When C<sub>4</sub>N<sub>5</sub>Se<sub>3</sub> [P-1, No. 2] (ε<sub>biax</sub> = -1% in the (001) plane) is calculated with r²SCAN+D3(BJ), the E(ε) − E(0) is 0.458 meV per atom and the mean in-plane stress (negative in compression) is -0.554 GPa.